Simulation summary

the (110) Ti4AgZn surface (No. 123) (d_slab = 8.3 Å) was studied in BEEF-vdW, where its density of states within about 0.2 eV of the Fermi level equals 1.607 states/eV per atom. the (11-20) Co3PtPd surface (No. 160) (d_slab = 5.3 Å) was studied in GGA-PBEsol, where its density of states within about 0.2 eV of the Fermi level equals 1.141 states/eV per atom, its spin polarisation near the Fermi level equals -76.05 % and its largest spin moment on one atom equals 2.050 μB. The (100) surface of Zr2TaSi2 (P4/mbm) (17.1 Å film) was studied in r²SCAN+SOC, where its density of states within about 0.2 eV of the Fermi level equals 0.645 states/eV per atom. the (001) V2Rh3 surface (No. 71) (d_slab = 13.7 Å) was studied in HSE, where its density of states within about 0.2 eV of the Fermi level equals 0.671 states/eV per atom. the (110) Zr4TiZn surface (No. 123) (d_slab = 6.5 Å) was studied in GGA-PBEsol, where its density of states within about 0.2 eV of the Fermi level equals 1.424 states/eV per atom. Within HISS, a thin (110)-oriented layer of CaZnIn4 (roughly 13 angstroms thick, using the ordered phase's crystallographic axes, outermost calcium atoms replaced by magnesium) is found to have a density of states within about 0.2 eV of the Fermi level of 0.294 states/eV per atom. the (010) W2MoVO8 surface (No. 65) (d_slab = 10.2 Å) was studied in r²SCAN (remark: doubtful), where its density of states within about 0.2 eV of the Fermi level equals 0.230 states/eV per atom, its spin polarisation near the Fermi level equals -31.87 % and its largest spin moment on one atom equals 1.701 μB. the (100) Ag2Sn surface (No. 139) (d_slab = 5.5 Å) was studied in HISS+SOC, where its density of states within about 0.2 eV of the Fermi level equals 0.230 states/eV per atom. Within HSE03, YNiCuSi2 (I-4m2) is found to have a density of states within about 0.2 eV of the Fermi level of 0.304 states/eV per atom. The (10-10) surface of Zr2Ni4ZnAl (P-3m1) (10.5 Å film) was studied in HSE, where its density of states within about 0.2 eV of the Fermi level equals 0.436 states/eV per atom. the (110) Ti4CuGa5 surface (No. 83) (d_slab = 8.8 Å) was studied in r²SCAN+SOC, where its density of states within about 0.2 eV of the Fermi level equals 0.851 states/eV per atom. the (10-10) Nb2V3Fe surface (No. 194) (d_slab = 8.6 Å) was studied in HSE, where its density of states within about 0.2 eV of the Fermi level equals 0.771 states/eV per atom. Within HSE12, the (100) YPd3Au4 surface (No. 139) (d_slab = 8.1 Å) (remark: doubtful) is found to have a density of states within about 0.2 eV of the Fermi level of 0.233 states/eV per atom. The (010) surface of Fe5Ni (C2/m) (7.3 Å film) was studied in GGA-PBEsol (remark: not the ground state; doubtful), where its density of states within about 0.2 eV of the Fermi level equals 1.205 states/eV per atom. Within MS-B86bl, MoPd3 (No. 166) is found to have a density of states within about 0.2 eV of the Fermi level of 0.990 states/eV per atom and a mean Fermi velocity of 4.105 10⁵ m/s. W2IrRh (No. 139) was studied in HSEsol, where its density of states within about 0.2 eV of the Fermi level equals 0.315 states/eV per atom and its mean Fermi velocity equals 9.557 10⁵ m/s. Cr2HfVN4 (No. 160) was studied in GGA-PBEsol (remark: doubtful), where its density of states within about 0.2 eV of the Fermi level equals 0.497 states/eV per atom, its spin polarisation near the Fermi level equals -25.79 %, its shear modulus (Hill average) equals 136.2 GPa, its Young's modulus (Hill average) equals 348.4 GPa, its elastic constant C11 equals 427.2 GPa and its elastic constant C12 equals 174.4 GPa. Ni2Sn3 (R-3c) was studied in HSEsol, where its density of states within about 0.2 eV of the Fermi level equals 0.353 states/eV per atom. Within r²SCAN, Ta8Au (No. 139) is found to have a density of states within about 0.2 eV of the Fermi level of 0.707 states/eV per atom. the (100) CrB-type vanadium monoboride surface (No. 63) (d_slab = 4.5 Å) was studied in DFT-LDA, where its density of states within about 0.2 eV of the Fermi level equals 0.948 states/eV per atom. Within r²SCAN, the (110) surface of Zr2FePd (P4/mmm) (6.8 Å film) is found to have a density of states within about 0.2 eV of the Fermi level of 0.715 states/eV per atom, a spin polarisation near the Fermi level of -15.01 % and a largest spin moment on one atom of 2.095 μB. Within v2-sregTM, Mg5Au4Ge (No. 123) is found to have a density of states within about 0.2 eV of the Fermi level of 0.271 states/eV per atom. Within HISS, the (001) V2WSi6 surface (No. 21) (d_slab = 12.7 Å) is found to have a density of states within about 0.2 eV of the Fermi level of 0.115 states/eV per atom, a spin polarisation near the Fermi level of -99.28 % and a largest spin moment on one atom of 2.354 μB. Within optB88-vdW, the (010) Pd2B surface (No. 58) (d_slab = 7.6 Å) (remark: doubtful) is found to have a density of states within about 0.2 eV of the Fermi level of 0.315 states/eV per atom. the (10-10) Pd2NiTe6 surface (No. 162) (d_slab = 11.9 Å) was studied in GGA-PBEsol (remark: doubtful), where its density of states within about 0.2 eV of the Fermi level equals 0.508 states/eV per atom. SrCo2Sb2 (No. 139) was studied in GGA-PBEsol, where its density of states within about 0.2 eV of the Fermi level equals 0.580 states/eV per atom, its spin polarisation near the Fermi level equals 5.06 % and its largest spin moment on one atom equals 0.776 μB. the (11-20) ordered Hf0.5Zr0.5As0.5P0.5 surface (No. 160) (d_slab = 3.7 Å) was studied in r²SCAN, where its density of states within about 0.2 eV of the Fermi level equals 0.467 states/eV per atom. Within r²SCAN, the (010) Ta2Ti3C5 surface (No. 71) (d_slab = 4.4 Å) is found to have a density of states within about 0.2 eV of the Fermi level of 0.378 states/eV per atom. the (001) ZrTi2Nb6 surface (No. 12) (d_slab = 14.0 Å) was studied in HSE12s+SOC, where its density of states within about 0.2 eV of the Fermi level equals 1.238 states/eV per atom. Within r²SCAN, the (11-20) IrRhCoNi surface (No. 160) (d_slab = 3.9 Å) is found to have a density of states within about 0.2 eV of the Fermi level of 1.145 states/eV per atom, a spin polarisation near the Fermi level of -19.00 % and a largest spin moment on one atom of 2.227 μB. Within GGA-PBEsol, the (100) Ti6MoCu surface (No. 139) (d_slab = 4.3 Å) is found to have a density of states within about 0.2 eV of the Fermi level of 1.382 states/eV per atom. the (100) IrCo2Pt surface (No. 129) (d_slab = 3.7 Å) was studied in r²SCAN, where its density of states within about 0.2 eV of the Fermi level equals 0.820 states/eV per atom, its spin polarisation near the Fermi level equals -36.02 % and its largest spin moment on one atom equals 2.179 μB.